Computed values

YFe2SiP [I4mm] | vdW-DF2 | formation energy -0.7 eV/atom
Cs4OBrI [I4mm] | DD-RSH-CAM | calculated smallest direct gap 3.817 eV
NiAu2Zn intermetallic [Fm-3m] | mBEEF | volume 14 Å³/atom
K3Ag3As2 [R-3m] | r2SCAN+D3(BJ) (remark: without LO-TO splitting) | highest zone-center phonon frequency 244 cm-1